compound	symmetry	system	functional	remark	result	measured
gas-phase dissociative ionization e⁻ + ZrCl2(OEt) → ZrCl2⁺ + OEt + 2 e⁻	-	-	PBE0-D3(BJ)//ωB97X-D3(BJ)	not checked against measurements; a structure keeps a stray imaginary mode	thermodynamic energy threshold E_thr at 0 K 12.30 eV	-
Al₃Ti	I4/mmm, tetragonal	antisite Ti on the Al sublattice, Wyckoff multiplicity 2, site symmetry 4/mmm, D0_22 structure	RPBE + dilute-defect thermodynamics with r2SCAN vibrations	not checked against measurements	log10 c_eq (per lattice site) at 400 °C, stoichiometric composition -8.9; log₁₀ of the thermal-equilibrium defect concentration per lattice site at 400 °C for an 0.2 at.% Al excess -15.2; log₁₀ of the thermal-equilibrium defect concentration per lattice site at 400 °C for an 0.2 at.% Ti excess -2.7	-
Si(100)-(2×1), with one F on each dimer atom	-	one impact of a neutral 15 eV Ar atom, incident along the normal, aimed at a point 0.1 Å from the highest atom, which is F, on a line that passes 0.11 Å from F 1.5 Å above the top and 0.60 Å from Si at the top, slab at 0 K, at the moment of the greatest force on the projectile	RPBE on r2SCAN geometries	not checked against measurements; one trajectory, not a mean	potential energy U, with U = 0 for the slab at rest and the projectile infinitely far away 6.86 eV	-
bixbyite In2O3	Ia-3	interstitial O next to interstitial O, charge -2	r²SCAN	such values missed their lab check	initial-state chemical shift of the oxygen 1s binding energy for one atom 3.5 Å from the centre of the defect, referenced to the perfect lattice -0.91 eV; initial-state chemical shift of the oxygen 1s binding energy for one atom 4.1 Å from the centre of the defect, referenced to the perfect lattice -1.26 eV; initial-state chemical shift of the oxygen 1s binding energy for one atom 4.3 Å from the centre of the defect, referenced to the perfect lattice -0.55 eV; initial-state chemical shift of the oxygen 1s binding energy for one atom 4.6 Å from the centre of the defect, referenced to the perfect lattice -1.26 eV	-
gaseous MoS3	-	name: molybdenum trisulfide	B2GP-PLYP-D3(BJ)//ωB97X-D3(BJ)	not checked against measurements; spin-contaminated	ionization energy without geometry relaxation 9.32 eV; EA (adiabatic) 3.10 eV; first VDE of the corresponding monoanion 3.66 eV	-
hexagonal La2O3	P-3m1	interstitial O, charge +1, spin 1/2, about Ci symmetry	PBEsol on HSE06 geometries	this charge is never the stable one	total spin-up minus spin-down population of the La atoms 0.03 electrons; total spin-up minus spin-down population of the O atoms 0.97 electrons	-
BN	F4̄3m, cubic	CTB on (111), twinned by rotation, polarity preserved	r²SCAN	-	expansion normal to the fault plane 0.019 Å; change in electron potential energy across the fault in the direction of the cation face 0.040 eV	-
Al₀.₆₇Sc₀.₃₃N in the NaCl (B1) structure containing 4.17% yttrium on the metal sites	-	cell and ions relaxed to zero stress, single Al₃₀Sc₁₆Y₂N₄₈ SQS cell	LDA	not checked against measurements	a-axis lattice parameter 4.219 Å	-
gas-phase reaction Zn(C2H5)(acac) → Zn(C2H5)(CH3) + CH3C(O)CHCO	-	acac: acetylacetonate	RPBE//PBE0-D3(BJ)	the same calculation in ωB97M-V missed its lab check on main-group barriers; a bond opens before this saddle, over an unknown barrier	activation enthalpy ΔH‡ at 298 K, one step 208.9 kJ/mol	-
initial complex of GeCl₄ with Al(C₂H₅)₃ on the gas-phase ligand-exchange pathway to GeCl₃CH₂CH₃ + Al(C₂H₅)₂Cl	-	in the singlet electronic state	ωB97X-D3(BJ)	-	r_Al–Cl (bond formed during the reaction) 2.71 Å; MBO of the Al–Cl bond that forms in the reaction 0.21	-
Zr(NMe2)4 adsorbed on chlorinated monoclinic HfO2(-111), with 2.3 terminal Cl and 6.9 bridging Cl per nm²	-	molecularly adsorbed at 0.76 per nm²	RPBE-D3//r2SCAN+rVV10	not checked against measurements	E_ads (negative for stable adsorption) -0.77 eV	-
Ti-site Mg in amorphous TiSi	-	avg. over sites	PBEsol on r2SCAN geometries	not checked against measurements; a learned potential made the glass; some hops differ from the host atom's; sites were chosen for an easy hop of the host's atom	binding energy with an adjacent titanium vacancy, positive when binding is favorable 0.25 eV; vacancy-hop activation energy relative to Ti self-diffusion (migration barrier difference minus binding energy) -0.73 eV	-
D024 ZrPd3	P63/mmc	-	r²SCAN	-	a-axis length 5.644 Å; c-axis lattice parameter 9.279 Å	a = 5.612, c = 9.235 Å (DO24)
dissociation of adsorbed CH₃N(CH₃)CH₂CN(CH₂)CH₃ into adsorbed CH₃N(CH₃)CH₂CN(CH)CH₃ and H on the Al/Co-terminated CoAl(110) surface	-	-	optB88-vdW//rev-vdW-DF2	not checked against measurements	surface reaction energy ΔE, each adsorbate in its own cell -0.41 eV	-
amorphous In-Ga-Zn oxide (In:Ga:Zn = 1:3:6)	-	O atom (neighbours Zn at 1.85 Å (which has 3 O), Zn at 1.97 Å (5 O), In at 2.08 Å (4 O); 2.81 Å from the defect) at an O vacancy holding one H (charge +1; as H on metal; the missing O was bonded to 1 In, 1 Ga and 2 Zn; nearest metals Ga at 1.9 Å, Zn at 2.0 Å, Zn at 2.4 Å, In at 2.8 Å and Zn at 3.6 Å)	HSE06 on r2SCAN geometries	such values missed their lab check; a learned potential made the glass	C_Q(¹⁷O) 6.05 MHz; quadrupole asymmetry parameter η 0.30	-
CCHC adsorbed on Ru(0001) with a precoverage of 3.9 CN nm⁻²	-	lateral cell area: 1.02 nm²	r2SCAN+rVV10//rev-vdW-DF2	the same calculation in rev-vdW-DF2 missed its lab check on clean surfaces; the layer rearranges into a higher form than its reference, and a lower one may exist	E_f (vs. CH₄(g), H₂(g)) 4.18 eV; change in E_ads with respect to the pristine surface (positive = less strongly bound) 0.59 eV	-
As dangling bond (back-bonded to two Ga and one In) near the Al₂O₃/In₀.₅Ga₀.₅As(110) interface	-	0.6 Å into the In₀.₅Ga₀.₅As from interface 1, its upper (110) face against Al₂O₃	TASK	one site in one model; one charge is only metastable; the defect moves or rebonds away from this site; a charge may be bound only by the small cell; the same calculation in HSE06 failed its lab check on Si and SiC	thermodynamic charge-state transition energy (0/-1) from the valence band top of In₀.₅Ga₀.₅As -0.17 eV	-
Bi–Bi pair (neutral atoms, isolated)	-	ΔE = E_pair − ΣE_atom, lowest electronic state identified	scalar-relativistic r2SCAN	not checked against measurements; lacks spin-orbit coupling, which matters here	E_int at R = 2 Å 5.014 eV; E_int at R = 2.2 Å 0.304 eV; E_int at R = 2.4 Å -1.635 eV; E_int at R = 2.6 Å -2.161 eV	-
gas-phase electron–MoCl₄I collision process yielding the MoCl₃I⁺ fragment ion, a neutral Cl atom and 2 free electrons	-	-	r2SCAN-D4//ωB97X-D3(BJ)	not checked against measurements	thermodynamic energy threshold E_thr at 0 K 10.43 eV	-
the reaction MoO(acac)2(OH)* + H* → MoO(acac)2* + H2O* on Mo(321)	-	acac: acetylacetonate	optB88-vdW//rev-vdW-DF2	the same calculation in rev-vdW-DF2 missed its lab check; a lower path, on which other bonds change too, may exist; only an estimate, as no saddle converged	barrier height from the separately adsorbed reactants 2.73 eV	-
SiO₂-on-silicon system with (001) substrate orientation	-	Si atom (bonded to 1 N at 1.82 Å and 3 Si at 2.35 to 2.43 Å; bonded to the added N; 5.0 Å into the Si from the interface) at N on Si's site with added H (charge 0; 3.5 Å into the Si from the interface) in a stack	PBEsol ΔSCF on HSE06 geometries	atoms' shifts narrowly missed their lab check; one small model of the interface; the frozen core made Si's shifts 12% too large in test molecules	E_B(Si 2p, with defect) − E_B(Si 2p, same atom without defect) 0.83 eV; initial-state contribution to the Si 2p core-level shift relative to the same atom without the defect 0.75 eV; final-state relaxation contribution to the Si 2p BE shift vs. the same atom with no defect 0.08 eV	-
H at an interstitial site in amorphous In-Ga-Zn oxide (In:Ga:Zn = 5:1:3 at. ratio)	-	E_F = E_CBM, μ = ½E(H₂)	HISS	a learned potential made the glass; the activation energy is too high, to judge by measurements	standard deviation over samples of the lowest formation energy plus long-range migration barrier, charge +1 0.06 eV	-
N on O's site in amorphous In-Ga-Zn oxide (In:Ga:Zn = 4:2:3)	-	-	HISS	a learned potential made the glass; not checked against measurements, and a related check on crystals missed; a single hole may be bound too weakly	σ[ε(+1/0)], site-to-site 0.26 eV; σ[ε(0/-1)], site-to-site 0.48 eV; site-to-site standard deviation of the charge transition level ε(+1/0) relative to the VBM 0.26 eV; site-to-site standard deviation of the charge transition level ε(0/-1) relative to the VBM 0.48 eV	-
polar orthorhombic (Pca21) ZrO2 with Sr on 3.12% of the cation sites and compensating vacancies on 1.56% of the O sites	-	clamped to the polar phase's (111) plane at -3% biaxial strain, in its own lowest orientation, one quasi-random Zr31SrO63 cell	HSE06 on r2SCAN+rVV10 geometries	not checked against measurements	calculated electronic band gap (counting any defect levels) 5.08 eV	-
delta-Pd₂Al₃	-	(101̄1) single crystal, in-plane transport perpendicular to [1̄21̄0], fully diffuse surface scattering (p = 0)	r2SCAN + a Boltzmann size-effect model	not checked against measurements; its bulk resistivity comes from a calculation that missed its lab check	electrical resistivity at T = 295 K for a square cross-section interconnect line with 5 nm width 47.7 μΩ·cm; electrical resistivity at T = 295 K for a square cross-section interconnect line with 10 nm width 27.3 μΩ·cm; electrical resistivity at T = 295 K for a square cross-section interconnect line with 20 nm width 16.9 μΩ·cm	-
anatase (TiO₂)	-	Co in an interstitial position, under the most favourable growth conditions for the dopant, Δμ_Co = 0 eV relative to the elemental phase	r2SCAN with HSE06 band edges	a lower state may be missing; an unsure finite-size correction; not checked against measurements	formation energy at the VBM for charge state +5 -8.84 eV	-
the gas-phase dissociative electron attachment e⁻ + WCl5(NHMe2) → WCl4(NHMe2) + Cl⁻	-	-	B2GP-PLYP-D3(BJ)//ωB97X-D3(BJ)	not checked against measurements	thermodynamic energy threshold E_thr at 0 K -0.67 eV	-
Ba–Ba pair (neutral atoms, isolated)	-	energetically most favorable electronic state identified	scalar-relativistic r2SCAN	-	HOMO energy at 0.35 Å -2.81 eV; HOMO energy at 0.4 Å -2.50 eV; HOMO energy at 0.45 Å -2.43 eV; HOMO energy at 0.5 Å -8.99 eV; HOMO energy at 0.6 Å -6.62 eV; HOMO energy at 0.7 Å -4.50 eV	-
gaseous ScH2	-	name: scandium dihydride	B2GP-PLYP-D3(BJ)//ωB97X-D3(BJ)	not checked against measurements; a ground state's spin is unsure	adiabatic ionisation energy 6.74 eV	-
α-Ga₂O₃	R3̄c, rhombohedral	Bi substitutional on Ga	HSE	spin-orbit coupling matters here, and is left out; the host's gap may be too narrow	charge-state transition level (2+/0) referenced to the VBM 2.40 eV; charge-state transition level (2+/0) under the CBM 2.24 eV	-
a-In-Zn-O (cation ratio In:Zn = 1:5)	-	interstitial H (charge 0; as H on metal; nearest metals Zn at 1.7 Å, Zn at 1.7 Å, Zn at 2.4 Å, Zn at 2.7 Å and Zn at 2.8 Å)	LAK on r2SCAN geometries	not checked against measurements; a learned potential made the glass; this form is never the stable one in HSE06	rms width of the whole ESR spectrum from In, Ga and H hyperfine coupling 9.4 mT; standard deviation of the full EPR spectrum due to In, Ga and H hyperfine splittings excluding the largest-contributing nucleus 1.3 mT; effective fraction of the ~150-atom cell over which the spin is delocalised (participation ratio) 0.075	-
F⁻ formation from gaseous SiHF₂I by electron-induced ion-pair dissociation, leaving SiHFI⁺	-	-	CCSD(T)//ωB97X-D3(BJ)	not checked against measurements	thermodynamic energy threshold E_thr at 0 K 11.06 eV	-